{"formula": "hexagonal ordered ZnS₀.₇₅Se₀.₂₅", "sg": "P6₃mc, no. 186", "case": "Se-site As (As_Se), on 1 of 6 sublattice sites", "xc": "DFT-HSE06", "remark": "doubtful: it includes the strain energy of another functional's geometry", "substitutional energy [eV]": 2.41}
{"formula": "cubic RbVN₂", "sg": "Fd3̄m, no. 227", "case": "N-site P (P_N), on 1 of 16 sublattice sites", "xc": "DFT-r2SCAN", "remark": "doubtful: the cell's symmetry or starting geometry may have kept it from a lower structure", "substitutional energy [eV]": 1.64}
{"formula": "hexagonal SrTa₄O₁₁", "sg": "P6₃22, no. 182", "case": "Ta-site Mo (Mo_Ta) (site 2 of 2), on 1 of 8 sublattice sites", "xc": "MS0", "remark": "doubtful: it includes the strain energy of another functional's geometry", "substitutional energy [eV]": 3.62}
{"formula": "rutile GeO2", "sg": "P42/mnm", "case": "Au substituting for Ge, 1 in 8", "xc": "AM05", "remark": "doubtful: it includes the strain energy of another functional's geometry", "substitutional energy [eV]": 6.34}
{"formula": "hexagonal ZrIrSn", "sg": "P6̄2c, no. 190", "case": "Ir-site Mn (Mn_Ir) (10-fold site), on 1 of 12 sublattice sites", "xc": "PET-OMat-S (machine-learned potential)", "substitutional energy [eV]": 1.81}
{"formula": "TaTi2Sn2Se10", "sg": "P3m1", "case": "P substituting for Se (site 9 of 10), 1 in 30", "xc": "SevenNet-0 (machine-learned potential)", "remark": "doubtful: it includes the strain energy of another functional's geometry", "substitutional energy [eV]": 0.74}
{"formula": "tetragonal FePt₆Cu", "sg": "P4/mmm, no. 123", "case": "Fe-site Co (Co_Fe), on 1 of 4 sublattice sites", "xc": "DFT-PBEsol", "substitutional energy [eV]": 0.62}
{"formula": "monoclinic ordered CdS₀.₂Te₀.₈", "sg": "Cm, no. 8", "case": "Te-site P (P_Te) (site 4 of 4), on 1 of 12 sublattice sites", "xc": "PBEsol+D3(BJ)", "substitutional energy [eV]": 1.10}
{"formula": "tetragonal YHfGe", "sg": "P4/nmm, no. 129", "case": "Hf-site Zr (Zr_Hf), on 1 of 8 sublattice sites", "xc": "mBEEF", "remark": "doubtful: it includes the strain energy of another functional's geometry", "substitutional energy [eV]": -0.18}
{"formula": "tetragonal LuGe₂TaO₈", "sg": "I4̄, no. 82", "case": "O-site N (N_O) (site 2 of 2), on 1 of 16 sublattice sites", "xc": "DFT-PBEsol", "substitutional energy [eV]": 4.61}
{"formula": "trirutile Ta₂VO₆", "case": "Ta-site Ti (Ti_Ta), on 1 of 8 sublattice sites", "xc": "DFT-r2SCAN", "remark": "not the ground state", "substitutional energy [eV]": -1.03}
{"formula": "monoclinic K₂YScTe₄", "sg": "P2/m, no. 10", "case": "Te-site Br (Br_Te) (next to 3 K, 1 Sc and 2 Y), on 1 of 16 sublattice sites", "xc": "PET-MAD-S 1.6 (machine-learned potential)", "substitutional energy [eV]": -0.60}
{"formula": "tetragonal LaLuCu₂O₂Se₂", "sg": "P4mm, no. 99", "case": "O-site F (F_O), on 1 of 8 sublattice sites", "xc": "DFT-PBEsol", "substitutional energy [eV]": 0.86}
{"formula": "orthorhombic ordered YCu₂Ga₀.₅Al₁.₅", "sg": "C222, no. 21", "case": "Al-site Si (Si_Al) (4-fold site), on 1 of 9 sublattice sites", "xc": "DFT-HSE06", "substitutional energy [eV]": 0.02}
{"formula": "monoclinic In₇P₂As₂Sb₃", "sg": "Cm, no. 8", "case": "As-site Ge (Ge_As) (site 2 of 2), on 1 of 6 sublattice sites", "xc": "DFT-r2SCAN", "substitutional energy [eV]": 1.27}
{"formula": "InAl5As2Sb4", "sg": "P3m1", "case": "Si substituting for Sb (site 3 of 4), 1 in 12", "xc": "AM05", "remark": "doubtful: it includes the strain energy of another functional's geometry", "substitutional energy [eV]": 0.83}
{"formula": "rhombohedral Pd₂Sn₄Sb", "sg": "R3̄m, no. 166", "case": "Pd-site Co (Co_Pd), on 1 of 8 sublattice sites", "xc": "DFT-r2SCAN", "remark": "doubtful", "substitutional energy [eV]": 1.29}
{"formula": "HfZr6C2N5", "sg": "Imm2", "case": "P substituting for N (site 4 of 5), 1 in 10", "xc": "MS-PBEl", "remark": "doubtful: it includes the strain energy of another functional's geometry", "substitutional energy [eV]": 2.54}
{"formula": "orthorhombic Hf₄SiN₂", "sg": "Cmcm, no. 63", "case": "Si-site Al (Al_Si), on 1 of 4 sublattice sites", "xc": "DFT-PBEsol", "substitutional energy [eV]": 1.18}
{"formula": "hexagonal GeSi₂", "sg": "P6₃/mmc, no. 194", "case": "Ge-site Ga (Ga_Ge), on 1 of 12 sublattice sites", "xc": "DFT-r2SCAN", "substitutional energy [eV]": 0.20}
{"formula": "trigonal Hg₅ZnTe₆", "sg": "P3m1, no. 156", "case": "Hg-site Ag (Ag_Hg) (site 3 of 5), on 1 of 15 sublattice sites", "xc": "PET-OMAD-S (machine-learned potential)", "substitutional energy [eV]": 0.50}
{"formula": "triclinic ordered PtS₀.₇₅Se₀.₇₅Te₀.₅", "sg": "P1, no. 1", "case": "Te-site As (As_Te) (site 1 of 2), on 1 of 4 sublattice sites", "xc": "SevenNet-l3i5 (machine-learned potential)", "remark": "doubtful: it includes the strain energy of another functional's geometry", "substitutional energy [eV]": 0.39}
{"formula": "trigonal MoN", "sg": "P3m1, no. 156", "case": "Mo-site Ge (Ge_Mo), on 1 of 18 sublattice sites", "xc": "OFR2", "remark": "doubtful: it includes the strain energy of another functional's geometry", "substitutional energy [eV]": 2.38}
{"formula": "Cr3Si-type Ti₃Pt", "case": "Ti-site Au (Au_Ti), on 1 of 24 sublattice sites", "xc": "SOGGA", "remark": "doubtful: it includes the strain energy of another functional's geometry", "substitutional energy [eV]": -0.18}